Computed values

Formula & Functional & Remark & Distance to the nearest Mo atom (at the easiest hop's saddle) [Å] & Height above the clean surface's outermost atom (at the easiest hop's saddle) [Å] & Bader charge (at the easiest hop's saddle) [e] & Magnitude of its Hirshfeld spin moment (at the easiest hop's saddle) [μB] \\
\hline
a single Ru adatom on Mo(110) with Mn in a quarter of its top layer & DFT (PBEsol) & the added element's arrangement is assumed & 2.28 & 1.79 & -0.50 & 0.09 \\